{"compound": "reaction Co(CH2CHCH2)(CO)3(g) + 2 SiCl4(g) + 3 H2(g) → CoSi2(s) + 3/2 C2H2(g) + 3 CO(g) + 8 HCl(g)", "method": "ωB97M-V with measured sublimation enthalpies and rev-vdW-DF2's formation energy of the solid", "remark": "this method missed its lab check", "ΔH(298 K) of reaction [eV]": 7.80}